Compound & System & Functional & Remark & Result \\
\hline
amorphous InGaZnO4 of low density (5.24 g/cm³) & O atom (bonded to 1 In and 2 Ga; 3.82 Å from the defect) at an O vacancy (charge +2; the missing O was bonded to 2 Ga and 1 Zn; nearest metals Zn at 1.7 Å, Ga at 2.6 Å, Ga at 2.8 Å, Ga at 3.6 Å and Ga at 3.7 Å) & HSE06 on r²SCAN geometries & such values missed their lab check; a learned potential made the glass; includes a lasting rearrangement of the glass & ¹⁷O QCC (C_Q) 4.61 MHz \\
dried a-SiO2 slab with a free OH coverage of 1.4 nm⁻² and strained Si exposed at the surface & intact adsorbed tBuCOOH, adsorbate coverage of 0.69 per nm² & r²SCAN on r²SCAN+rVV10 geometries & one small patch, and a learned potential made the glass; the surface is metastable, as it has a lower form; at best metastable, as a reacted form is lower & change in the vacuum energy level from the adsorbate-free to the adsorbate-covered surface -0.77 eV \\